Simulation summary

* FeSbS (Pmn21): PBEsol electronic density of states near the Fermi level (within about 0.2 eV) 0.653 states/eV per atom, spin polarisation near the Fermi level -56.41 %, maximum local spin moment 0.585 Bohr magnetons
* AgCu2I4 (P-42m), +1.2% biaxial strain in the (001) plane: optPBE-vdW (remark: doubtful: the average over energy may be far from the value at the Fermi level itself, and can even change the other way) electronic density of states near the Fermi level (within about 0.2 eV) 0.792 states/eV per atom
* Heusler-type Mn3Si, under uniaxial strain of -1.2% in the [001] direction: HSE06 electronic density of states near the Fermi level (within about 0.2 eV) 0.300 states/eV per atom, spin polarisation near the Fermi level -100 %, maximum local spin moment 1.318 Bohr magnetons; vs lab value: unstrained Mn3Si (Heusler type, Fm-3m): ordered moment = 2 μB (for Mn, Mn I site, approximate)
* GdNiAs (P63/mmc), with the lattice vectors of LaNiAs: r2SCAN electronic density of states near the Fermi level (within about 0.2 eV) 0.384 states/eV per atom, spin polarisation near the Fermi level 42.81 %, maximum local spin moment 7.162 Bohr magnetons
* Hf3NbC4 (Cmmm): r2SCAN+rVV10 electronic density of states near the Fermi level (within about 0.2 eV) 0.189 states/eV per atom
* Cu2HgSnSeTe3 (Cm): PBEsol electronic density of states near the Fermi level (within about 0.2 eV) 0.090 states/eV per atom, shear modulus (VRH average) 19.59 GPa, aggregate Young's modulus Y (VRH) 52.41 GPa, Poisson's ratio (Voigt–Reuss–Hill average) 0.338, polycrystalline P-wave velocity 3.451 km s⁻¹, polycrystalline shear wave velocity 1.708 km s⁻¹
* Ta2Ge (I4/mcm): LDA electronic density of states near the Fermi level (within about 0.2 eV) 0.594 states/eV per atom
* In3GaBi4 (I-42m): SCAN electronic density of states near the Fermi level (within about 0.2 eV) 0.103 states/eV per atom
* Ti3Co4Zn (R-3m): LDA electronic density of states near the Fermi level (within about 0.2 eV) 0.959 states/eV per atom, spin polarisation near the Fermi level 13.43 %, maximum local spin moment 0.357 Bohr magnetons
* Mg3GaN (Pm-3m): OFR2 electronic density of states near the Fermi level (within about 0.2 eV) 0.304 states/eV per atom
* HfGe (Fm-3m): r2SCAN electronic density of states near the Fermi level (within about 0.2 eV) 0.219 states/eV per atom, average band velocity magnitude at E_F 5.699 10⁵ m/s, intraband plasma frequency ω_p (isotropic average) 3.309 eV, bulk resistivity × MFP, directional mean 28.51 10⁻¹⁶ Ω m²
* Mg6CuZn (I4/mmm): mBEEF electronic density of states near the Fermi level (within about 0.2 eV) 0.364 states/eV per atom
* Mn2CoSn (F-43m), +2% biaxial strain in the (111) plane: MS-PBEl electronic density of states near the Fermi level (within about 0.2 eV) 0.492 states/eV per atom, average band velocity magnitude at E_F 4.067 10⁵ m/s, energy relative to the unstrained structure 6.576 meV/atom, mean in-plane stress (negative in compression) 4.508 GPa
* WRuCo2 (I-4m2): PBEsol+SOC electronic density of states near the Fermi level (within about 0.2 eV) 1.111 states/eV per atom, maximum local spin moment 0.978 Bohr magnetons, maximum absolute site-resolved orbital moment m_orb 0.080 Bohr magnetons
* fluorite-type CoSi2 (Fm-3m), biaxial ε_∥ = +3%, (110) plane: LDA electronic density of states near the Fermi level (within about 0.2 eV) 0.355 states/eV per atom, average band velocity magnitude at E_F 7.086 10⁵ m/s, energy relative to the unstrained structure 20.03 meV/atom, mean in-plane stress (negative in compression) 7.653 GPa
* SrSn2Ge2 (P-3m1): WC electronic density of states near the Fermi level (within about 0.2 eV) 0.260 states/eV per atom